Simulation summary

| formula | space group | functional | remark | calculated bandgap energy [eV] |
|---|---|---|---|---|
| TbCdBiTe | P3m1 | HSE06 hybrid DFT | 4f levels left out | 0.94 |
| HgCrF8 | P-1 | r2SCAN+rVV10 | - | 0.22 |
| NaZr2(PO4)3 | R-3c | DD-r2SCANH with spin-orbit coupling | - | 8.41 |
| Ba3TiNb2O10 | Cmcm | r2SCAN meta-GGA | - | 1.84 |